Calculated properties

[PET-OMat-S (machine-learned potential)] tetragonal Y8Ir6CuAu (space group I4/mmm, tetragonal): isotropic shear modulus μ (Hill approximation) = 35.77 GPa, Young's modulus (Voigt–Reuss–Hill average) = 96.78 GPa, Γ-point frequency of the computational cell's topmost phonon branch = 220.8 1/cm, mixing energy relative to Y4Ir3Au and Y4Ir3Cu in the P4/mmm structure = 2.303 meV per atom, Poisson's ratio (Hill) = 0.353, longitudinal sound speed in the polycrystalline material = 3.841 km s⁻¹
[HSE06] tetragonal BeCdO2 (space group I-42d, tetragonal), (110) surface, film 6.5 angstroms in thickness: electron affinity (EA) = 3.5 eV
[B3LYP] trigonal Cd5ZnS5Te (space group P3m1, trigonal), substitutional Ga impurity at the Cd site (site 1 of 5), 1 out of 20 (remark: doubtful): net spin magnetic moment per cell = 0.000 Bohr magnetons, highest spin moment of any atom = 0.000 Bohr magnetons
[optPBE-vdW] monoclinic AlBrI2 (space group Cm, monoclinic), neutral vacancy on the Al sublattice, supercell size: 36 atoms, reference: pure elements (remark: doubtful: it includes the strain energy of another functional's geometry): formation energy E_f = 4.0 eV